Computed values

Within TASK, O-vacancy defect near the interface of an amorphous ZrO₂ film on amorphous Al₂O₃ (1.1 Å deep in the a-Al₂O₃ layer measured from interface 2, bonded to 2 Al and 1 Zr) (remark: one site in one model; shallow levels aren't counted; a lower structure may be missing) is found to have a q(EF = E_VBM), a-ZrO₂ of 2 e and a defect charge state with the Fermi level at the conduction band edge of amorphous ZrO₂ of 0.00 e.